* monoclinic Cu2Al2Te3Se (C2): a search for surface states (r²SCAN+rVV10) (remark: may differ on a face or cut of like energy) computed energy depth to which empty surface states extend into the bandgap 0.35 eV, computed in-gap extent of occupied surface states above the bulk VBM 0.00 eV, computed energy range of the band gap covered by surface states 0.35 eV